crystal	space group	method	result
LuWO4Cl	P-1	DFT-r2SCAN	average vibrational frequency of the lutetium atoms 125 1/cm; average vibrational frequency of the tungsten atoms 206 1/cm; average vibrational frequency of the oxygen atoms 459 1/cm; average vibrational frequency of the chlorine atoms 170 1/cm
Al2BaTeO6	C2/c, monoclinic	DFT-r2SCAN	average vibrational frequency of the barium atoms 118 1/cm; average vibrational frequency of the aluminum atoms 459 1/cm; average vibrational frequency of the tellurium atoms 188 1/cm; average vibrational frequency of the oxygen atoms 438 1/cm
Na2CrCl4	P21/c	r2SCAN+U	average vibrational frequency of the sodium atoms 137 1/cm; average vibrational frequency of the chromium atoms 176 1/cm; average vibrational frequency of the chlorine atoms 158 1/cm
C8H10BrNO	P-1	r2SCAN+rVV10	average vibrational frequency of the carbon atoms 855 1/cm; average vibrational frequency of the hydrogen atoms 1665 1/cm; average vibrational frequency of the oxygen atoms 478 1/cm; average vibrational frequency of the nitrogen atoms 726 1/cm; average vibrational frequency of the bromine atoms 76 1/cm
Ag2FeSiS4	Pc	DFT-r2SCAN	average vibrational frequency of the silver atoms 69 1/cm; average vibrational frequency of the iron atoms 168 1/cm; average vibrational frequency of the silicon atoms 378 1/cm; average vibrational frequency of the sulfur atoms 261 1/cm
Ti2PbC (titanium lead carbide)	P6_3/mmc, hexagonal	DFT-r2SCAN	average vibrational frequency of the titanium atoms 252 1/cm; average vibrational frequency of the lead atoms 94 1/cm; average vibrational frequency of the carbon atoms 547 1/cm
intermetallic YPdGa2	Cmcm, orthorhombic	DFT-r2SCAN	average vibrational frequency of the yttrium atoms 136 1/cm; average vibrational frequency of the palladium atoms 122 1/cm; average vibrational frequency of the gallium atoms 151 1/cm
Cs2Sr2C3O9	I2_13, cubic	DFT-r2SCAN	average vibrational frequency of the cesium atoms 71 1/cm; average vibrational frequency of the strontium atoms 128 1/cm; average vibrational frequency of the carbon atoms 1004 1/cm; average vibrational frequency of the oxygen atoms 464 1/cm